Computed values

With PBEsol on r2SCAN+rVV10 geometries, we obtain for rock-salt MgO with 2 Be for Mg in 16 formula units (one quasi-random cell, (111) film at +2% biaxial strain, space group P1, pseudocubic axes a ≤ b ≤ c) (remark: not checked against measurements) an average Born effective charge of Be along the a axis of 1.88 e, a mean beryllium dynamical effective charge along the b axis of 1.88 e, a Born effective charge along c averaged over all Be ions of 1.92 e, an average Born effective charge of Mg along the a axis of 1.98 e, a mean magnesium dynamical effective charge along the b axis of 1.98 e and a Born effective charge along c averaged over all Mg ions of 1.98 e.